First-principles data

| Compound | System | Functional | Remark | log10 of the reactive sticking coefficient at 300 °C, neglecting site blocking by the layer |
|---|---|---|---|---|
| bond-breaking step H₂O* → OH* + H* on fluorine-precovered molybdenum (110), 10.7 F nm⁻² | 1.12 nm² of surface per periodic cell | harmonic transition-state theory on optB88-vdW//rev-vdW-DF2 | the same calculation in rev-vdW-DF2 missed its lab check on clean surfaces' barriers; the layer has a lower arrangement that the search missed; the barrier may be too high, as the path starts above the reactants' lowest state; any barrier to entering the layer is left out | -2.2 |